Computed values

[DFT (PBEsol)] (010)-oriented ordered Hf0.5Zr0.5O2 surface in Pc, 10.1 Å film: electron affinity = 3.67 eV
[PBE+D3(BJ)] laitakarite (Bi4Se3) in R-3m, Sn_Bi (6-fold site), 1 in 16: lattice constant a = 4.233 Å, lattice constant c = 40.13 Å, mean distance from the doped site to its 6 nearest neighbours = 2.988 Å, change in volume per atom = -0.489 %
[optB88-vdW] titanium oxide TiO2 in Pnma, (001)-oriented surface, 9.0 Å film (remark: doubtful: it includes the strain energy of another functional's geometry): surface energy = 0.82 J/m² [observed: TiO2 (rutile, P42/mnm): mean surface energy 2.2 J/m² (surface enthalpy)]
[DFT (PBEsol)] GaAlN2 in Cm: computed band gap = 2.78 eV
[r2SCAN meta-GGA] molybdenum rhenium sulfide Mo4ReS10 in Cm, sheet, 2 layers: work function = 4.32 eV
[SCAN] hafnium tantalum carbide HfTaC2 in R-3m, neutral v_Ta, 32-atom cell: density of states within about 0.4 eV of the Fermi level = 0.198 states/eV per atom
[DFT (PBEsol)] MnSbSe2I in C2/m, neutral Mn-on-Sb antisite, 30-atom cell: net spin moment of the cell = 34 μB, largest spin moment on one atom = 4.152 μB
[PBE0@PBE] (110)-oriented B2 RbBr surface, 8.6 Å film: computed smallest direct gap = 5.505 eV [observed: bulk RbBr (Fm-3m): band gap 7.7 eV (single crystal)]
[DFT (PBEsol)] platinum sulfide PtS2, sheet: lattice constant a = 3.532 Å, height between the outermost atoms = 2.434 Å
[DFT-LDA] zinc-blende CuI (remark: doubtful: it includes the strain energy of another functional's geometry): formation energy = -0.36 eV per atom [observed: formation enthalpy -67.8 kJ/mol (298.15 K)]
[DFT (PBE)] Mg4SiGe in P4/mmm, (101) surface, 14.5 Å film: surface energy = 0.57 J/m²
[r2SCAN meta-GGA] (110)-oriented VWGe2Si2 surface in P4/mmm, 9.1 Å film: density of states within about 0.2 eV of the Fermi level = 0.751 states/eV per atom